Calculated properties

Calculations on P at the Si position in quartz (silica) [P3_221] (net spin 0 μB at charge +1 and 1 μB at charge 0) with r2SCAN + one-dimensional multiphonon theory with HSE06 coupling (remark: one charge is never the lowest (negative U); from an extrapolated curve; other routes probably dominate; such values missed their lab check badly, and real capture can be far faster) yield a direct multiphonon-emission cross section for conduction-band electron capture at 300 K, q = +1 of 7.6e-20 cm².